Simulation summary

Ti at the Rh(111)/Ti-terminated TiN(111) coincidence interface, one solute atom per 1.00 nm², matched at 16:13 surface cells, rotated by 13.9°, TiN strained by -0.4% and -0.4%
functional: DFT (r2SCAN)
remark: not checked against measurements; an idealized interface, with no sites tried inside the TiN; the conductor would break within itself first
E_seg^FS, solute from a bulk substitutional site in Rh to the TiN fracture surface (negative = binding): 3.15 eV

Al solute at the Σ3 (112)[1-10] STGB in fcc Rh, one solute atom per 0.71 nm²
functional: DFT (r2SCAN)
remark: not checked against measurements
free-surface segregation energy, ΔE_seg^FS, relative to substitutional solute in bulk Rh, for the lowest-energy site on either fracture surface (negative = segregation favored): -0.37 eV